Simulation summary

We ran r2SCAN on AgIn₂Ti [P4/mmm] and found that its mean Bader basin volume (Ti) is 13.9 Å³, its mean Bader basin volume (Ag) is 19.5 Å³ and its mean Bader basin volume (In) is 22.0 Å³.

We ran r2SCAN on LaNi₂Y₃ [C2/m] and found that its mean Bader basin volume (La) is 29.6 Å³, its mean Bader basin volume (Y) is 26.6 Å³ and its mean Bader basin volume (Ni) is 24.0 Å³.

When GaCrF4 [C2/c] is calculated with r2SCAN+U, the mean Bader basin volume (Ga) is 20.8 Å³, the mean Bader basin volume (Cr) is 7.5 Å³ and the mean Bader basin volume (F) is 13.0 Å³.

We ran r2SCAN on OPtSc₄Sn [Cmcm] and found that its mean Bader basin volume (Sc) is 11.6 Å³, its mean Bader basin volume (Pt) is 36.9 Å³, its mean Bader basin volume (Sn) is 37.8 Å³ and its mean Bader basin volume (O) is 12.1 Å³.